Calculated properties

PBEsol+D3(BJ) gives trigonal Ga6 S1 Se3 Te2 in P3m1 (remark: doubtful: it includes the strain energy of another functional's geometry) a formation energy of -0.41 eV/atom.